[ωB97M-V//ωB97X-D3(BJ)] gas-phase dissociation FeCpCl(CO) → FeCl(CO) + Cp (remark: not checked against measurements; a ground state's spin is unsure): energy required to break the bond at T = 0 K = 2.58 eV
[B2GP-PLYP-D3(BJ)//ωB97X-D3(BJ)] gas-phase dissociation TiCpF → TiCp + F (remark: not checked against measurements; a ground state's spin is unsure): energy required to break the bond at T = 0 K = 6.74 eV
[CCSD(T)//ωB97X-D3(BJ)] gas-phase dissociation SiMe(OMe)2 → SiMe(OMe) + OCH3 (remark: not checked against measurements): energy required to break the bond at T = 0 K = 3.34 eV
[B2GP-PLYP-D3(BJ)//ωB97X-D3(BJ)] gas-phase dissociation InMe3(SMe2) → InMe3 + Me2S (remark: not checked against measurements): energy required to break the bond at T = 0 K = 0.61 eV
[ωB97M-V//ωB97X-D3(BJ)] gas-phase dissociation MoCl5(NMe3) → MoCl5 + NMe3 (remark: not checked against measurements): energy required to break the bond at T = 0 K = 0.89 eV
[B2GP-PLYP-D3(BJ)//ωB97X-D3(BJ)] splitting of a free [TaCl5]2 molecule into two separate TaCl5 monomers (remark: not checked against measurements): energy required to break the bond at T = 0 K = 1.02 eV
[ωB97M-V//ωB97X-D3(BJ)] the gas-phase dissociation MgCl(OMe) → MgCl + OCH3 (remark: not checked against measurements): energy required to break the bond at T = 0 K = 4.03 eV
[r²SCAN-D4//ωB97X-D3(BJ)] the gas-phase dissociation n-C5H12 → CH3CH2CHCH2CH3 + H, parent molecule: pentane (remark: not checked against measurements): energy required to break the bond at T = 0 K = 3.92 eV